monoclinic ZrO<sub>2</sub> (P2<sub>1</sub>/c), pair made of Ti on the Zr site and Ca on the Zr site, charge -1, spin 1/2, about C1 symmetry, nucleus: Zr with 7 O at 1.99 to 2.35 Å, 2.19 Å from the atom with the most spin
functional: HSE06 hybrid DFT
remark: this charge is never the stable one; the isotropic part lacks core polarization
axial ⁹¹Zr hyperfine coupling b (A∥ = a + 2b): -0.62 MHz